First-principles data

| crystal | space group | functional | remark | total magnetic moment per atom [μB per atom] |
|---|---|---|---|---|
| NpSi3 | Pm-3m | r2SCAN | - | 0.00 |
| DyPaO4 | P4/mmm | r2SCAN | 4f moments left out | 0.00 |
| TiWB4 | Immm | r2SCAN | - | 0.00 |
| Hf2IBr6 | P-1 | vdW-DF-cx | - | 0.00 |
| K2ZnSi2O6 | C2221 | r2SCAN | - | 0.00 |
| Hf2NS2 | R-3m | r2SCAN | - | 0.00 |
| Sn2SiO4 | C2/c | r2SCAN+rVV10 | - | 0.00 |
| ordered W0.5Mo0.5O3 | Pnma | r2SCAN | - | 0.00 |
| LaAg2 | Imma | r2SCAN+rVV10 | - | 0.00 |
| Ta2Se | P4/nmm | r2SCAN+rVV10 | - | 0.00 |
| AcCBr | C2/m | r2SCAN+rVV10 | - | 0.00 |
| ilmenite-type CaSnO3 | - | r2SCAN+rVV10 | - | 0.00 |
| Pt4PbP | P4/nmm | r2SCAN | - | 0.00 |
| TlBO3 | Pnma | r2SCAN+rVV10 | - | 0.00 |
| Bi2MgO6 | P42/mnm | r2SCAN | - | 0.00 |
| LaS | Pm-3m | r2SCAN | - | 0.29 |
| BaTeO3 | P21/m | r2SCAN+rVV10 | - | 0.00 |
| Zr3Cu4Si4 | Immm | PBEsol | - | 0.00 |
| TaVO4F2 | P21 | r2SCAN | - | 0.00 |
| SrLuPd2Ag | Pmmn | r2SCAN | - | 0.00 |
| K2HfCl6 | I4/m | r2SCAN+rVV10 | - | 0.00 |
| LaOs2C2 | Fddd | r2SCAN | - | 0.00 |
| NaBa3TaO6 | R-3c | r2SCAN | - | 0.00 |
| EuNiSb | P63/mmc | r2SCAN | - | 2.19 |